{"compound": "isolated Ag atom adsorbed at the B-type ledge of Os(0001) (triangular microfacet geometry)", "method": "r²SCAN+rVV10", "distance to the nearest Os atom (at the step's foot) [Å]": 2.75, "Bader charge (at the step's foot) [e]": 0.08, "magnitude of its Hirshfeld spin moment (at the step's foot) [μB]": 0.00}